Crystal  System  Functional  Remark  Result
reaction AlH(CH3)2* → Al(CH3)2* + H* on Al-terminated Al3Ti(110) precovered with 3.6 CH3CH(CH3)O per nm²  surface cell area 1.4 nm²  optB88-vdW//rev-vdW-DF2  this method puts whole depositions too far uphill; the layer rearranges into a higher form than its reference, and a lower one may exist; an adsorbed state may be short-lived  surface reaction energy ΔE, each adsorbate in its own cell -0.61 eV
phosphosilicate glass with one P to eight Si (modelled as Si32P4O74)  reaction P=O + HCl → P(Cl)-OH of one molecule with one P=O bond, lowest found in a search over such bonds  r2SCAN on r2SCAN+rVV10 geometries  the same calculation in r2SCAN+rVV10 missed its lab check on reaction energies; the glass is a bond-switching model  net reaction energy E_rxn (reference: molecule in vacuum and empty glass matrix, negative values favorable) 0.95 eV
CH3C(CH)NC(CH2)NC(CH2)CH2* → CH3C(C)NC(CH2)NC(CH2)CH2* + H* on Al/Cu-terminated η2-CuAl(001) (axes b < c < a)  -  optB88-vdW//rev-vdW-DF2  not checked against measurements  surface reaction energy ΔE, each adsorbate in its own cell 0.51 eV
the reaction CH3CH(CH3)NH2* → CH3CH(CH3)NH* + H* on Al-terminated Ni2Al3(10-11)  -  r2SCAN+rVV10//rev-vdW-DF2  not checked against measurements  surface reaction energy ΔE, each adsorbate in its own cell -0.96 eV